DFT results

With DD-PBE0 on HSE06 geometries, we obtain for the Na_Zn–S_O pair in zincite (ZnO) (charge 0, spin 1/2, about C3v symmetry, nucleus: Zn with 4 O at 1.98 Å, 3.15 Å from the atom with the most spin) (remark: this charge is never the stable one) a ⁶⁷Zn quadrupolar coupling constant CQ of 1.81 MHz and a site spin magnetisation (Voronoi-cell integration) of 0.000 electrons. Calculations on the Zn_Al–V_N pair in 2H-AlN (charge -1, spin 1/2, about Cs symmetry, nucleus: Zn with 3 N at 2.03 to 2.09 Å, part of the defect, 2.86 Å from the atom with the most spin) with DFT-HSE06 yield a ⁶⁷Zn quadrupolar coupling constant CQ of 12.1 MHz, an electric field gradient asymmetry parameter of 0.36, a site spin magnetisation (Voronoi-cell integration) of 0.083 electrons, a spin-up minus spin-down s occupation in the atom's PAW sphere of 0.014 electrons, a site-projected net spin of p character (PAW sphere) of 0.015 electrons and an atomic d spin population ρd (PAW sphere) of 0.009 electrons. Calculations on the Zn_In–F_i pair in c-In2O3 (charge -1, spin 1/2, on the In site with 6 O at a mean 2.18 Å, about C1 symmetry, nucleus: Zn with 6 O at 2.01 to 2.28 Å, part of the defect, 2.01 Å from the atom with the most spin) with PBEsol on HSE06 geometries yield a ⁶⁷Zn quadrupolar coupling constant CQ of -16.8 MHz and a site spin magnetisation (Voronoi-cell integration) of 0.015 electrons.